Calculated properties

Q: What does HSE06 give for Pd6SrTi (P4/mmm)?
A: The DOS near EF (about ±0.4 eV) is 0.300 states/eV per atom.

Task: estimate the MGGAC result for a neutral tantalum-on-rhodium antisite defect in RhTa3 (Pm-3n) (supercell size: 32 atoms).
Answer: DOS near EF (about ±0.4 eV) 0.611 states/eV per atom

Q: What does BEEF-vdW give for Au3Cu4Mn (Pmma)?
A: The DOS near EF (about ±0.4 eV) is 0.382 states/eV per atom, the degree of spin polarisation around EF is -23.82 % and the largest atomic spin magnetic moment is 3.860 μ_B.

Task: estimate the PBEsol result for SiY (Cmcm).
Answer: DOS near EF (about ±0.4 eV) 0.590 states/eV per atom, G_VRH 65.86 GPa, E_VRH 159.6 GPa, Hill-averaged Poisson ratio 0.212, speed of sound (longitudinal, polycrystalline) 6.255 km/s and transverse elastic wave velocity in the polycrystal 3.783 km/s

Q: What does TASK give for bismuth substituting for silver in Ag3Se3Sr (R-3) (site fraction 1/12)?
A: The DOS near EF (about ±0.4 eV) is 0.437 states/eV per atom.

Q: What does r²SCAN give for barium substituting for calcium in Ca2Ga3InRh4 (C222) (site fraction 1/6)?
A: The DOS near EF (about ±0.4 eV) is 0.398 states/eV per atom.

Q: What does WC give for palladium substituting for silver in AgCu2GaSc4 (R-3m) (site fraction 1/4)?
A: The DOS near EF (about ±0.4 eV) is 0.818 states/eV per atom.

Task: estimate the r²SCAN result for Au2Pd8Te (C2/m).
Answer: DOS near EF (about ±0.4 eV) 0.795 states/eV per atom

Q: What does HSE06 give for AlCuSe2 (R3m)?
A: The DOS near EF (about ±0.4 eV) is 0.033 states/eV per atom.

Q: What does HSE03 give for a neutral platinum monovacancy (next to 7 Ag and 5 Pt) in Ag5Pt7 (P2/m) (supercell size: 24 atoms)?
A: The DOS near EF (about ±0.4 eV) is 0.590 states/eV per atom.

Task: estimate the r²SCAN result for lead substituting for aluminum in D03 AlFe3 (x_Pb = 12.5%).
Answer: DOS near EF (about ±0.4 eV) 0.749 states/eV per atom, degree of spin polarisation around EF -53.84 %, net spin magnetisation per cell 59.62 μ_B and largest atomic spin magnetic moment 2.697 μ_B

Task: estimate the r2SCAN+rVV10 result for Pd substituting for Pt (next to 3 Ca, 3 In, 1 La and 4 Pt) in CaLaPt4In2 (P-6m2) (1 in 16).
Answer: DOS near EF (about ±0.4 eV) 0.407 states/eV per atom

Q: What does r2SCAN+SOC give for a neutral lanthanum monovacancy (next to 4 As, 4 Ge and 8 Pd) in AsGe3La2Pd4 (P4mm) (supercell size: 30 atoms)?
A: The DOS near EF (about ±0.4 eV) is 0.541 states/eV per atom.

Task: estimate the rVV10 result for a neutral Se vacancy (site 2 of 3) in Ta2Mo2S5Se3 (P3m1) (48-atom cell) (remark: doubtful: the cells may differ in a second way, such as a distortion that only some of them made, so their differences needn't come from the stated change).
Answer: DOS near EF (about ±0.4 eV) 0.449 states/eV per atom

Task: estimate the r2SCAN+SOC result for cadmium substituting for gold in AuBaGeZn2 (I4mm) (site fraction 1/5).
Answer: DOS near EF (about ±0.4 eV) 0.358 states/eV per atom

Q: What does PBEsol give for indium substituting for tantalum in Re3S4TaTe4 (R3m) (site fraction 1/4)?
A: The DOS near EF (about ±0.4 eV) is 0.398 states/eV per atom.

Task: estimate the PBEsol result for indium substituting for tin (next to 2 Ge and 2 Sn) in Ge3Sn2 (C2) (site fraction 1/12).
Answer: DOS near EF (about ±0.4 eV) 0.166 states/eV per atom

Q: What does PBEsol give for CaMg8Pt4Sr2Y (Cm)?
A: The DOS near EF (about ±0.4 eV) is 0.537 states/eV per atom and the mixing enthalpy with respect to Amm2 SrCaMg4Pt2 and Amm2 SrYMg4Pt2 is 0.289 meV/atom.

Q: What does HSEsol give for Cd substituting for Al in CoAl2 (P4/mmm) (1 in 16)?
A: The DOS near EF (about ±0.4 eV) is 0.277 states/eV per atom.

Q: What does mBEEF give for Au3La6Pd9Sb10Si2 (P1) (pair arrangement: intermediate)?
A: The DOS near EF (about ±0.4 eV) is 0.358 states/eV per atom.

Task: estimate the HSE06 result for rhodium substituting for aluminum in γ′-AlNi3 (site fraction 1/8).
Answer: DOS near EF (about ±0.4 eV) 0.283 states/eV per atom, degree of spin polarisation around EF -9.50 %, net spin magnetisation per cell 14.99 μ_B and largest atomic spin magnetic moment 1.429 μ_B

Q: What does r²SCAN give for AgCo2Cu4 (R3m)?
A: The DOS near EF (about ±0.4 eV) is 0.481 states/eV per atom, the degree of spin polarisation around EF is -44.09 % and the largest atomic spin magnetic moment is 1.917 μ_B.

Q: What does HSEsol give for N6TaZr5 (Pm)?
A: The DOS near EF (about ±0.4 eV) is 0.248 states/eV per atom.

Task: estimate the r²SCAN result for V12RuGe3 (Pmmm).
Answer: DOS near EF (about ±0.4 eV) 0.936 states/eV per atom

Task: estimate the r²SCAN result for Ag4Mn3Te8 (R-3m).
Answer: DOS near EF (about ±0.4 eV) 0.491 states/eV per atom, degree of spin polarisation around EF 43.80 % and largest atomic spin magnetic moment 4.069 μ_B

Q: What does rev-vdW-DF2 give for B4FeHf (Cmmm)?
A: The DOS near EF (about ±0.4 eV) is 0.339 states/eV per atom.

Task: estimate the HSE06 result for Cd substituting for Al in Nb2AlC MAX phase (P63/mmc) (25% Cd).
Answer: DOS near EF (about ±0.4 eV) 0.325 states/eV per atom

Q: What does OFR2 give for a neutral In vacancy in Hf9In2Al (P4/mmm) (24-atom cell)?
A: The DOS near EF (about ±0.4 eV) is 0.918 states/eV per atom.

Task: estimate the r2SCAN+D3(BJ) result for HfNZr2 (Cmc2_1).
Answer: DOS near EF (about ±0.4 eV) 0.604 states/eV per atom

Q: What does rMS-RPBEl give for a neutral platinum monovacancy in GeNb6Pt (Pm-3) (supercell size: 32 atoms)?
A: The DOS near EF (about ±0.4 eV) is 1.136 states/eV per atom.

Task: estimate the optB86b-vdW result for indium substituting for silicon in Cu3SiY2 (Pmm2) (site fraction 1/4).
Answer: DOS near EF (about ±0.4 eV) 0.604 states/eV per atom

Q: What does r2SCAN+SOC give for a neutral selenium monovacancy (site 2 of 2) in As2Sc6Se3Si (C2/m) (supercell size: 36 atoms)?
A: The DOS near EF (about ±0.4 eV) is 0.350 states/eV per atom.